DFT results

Crystal & Symmetry & Theory & Remark & Harmonic average of the effective mass of holes over crystal directions [m₀] \\
\hline
B2Al2P3As & P3m1 & MN12-L & - & 0.377 \\
LiAg₂NbS₄ & P-42m, #111 & DFT-PBEsol & doubtful & 0.791 \\
CuAl2PS2 & I-4m2 & LAK & - & 0.882 \\
Ba₂CdS₃ & Immm, #71 & DFT-r2SCAN & doubtful & 0.896 \\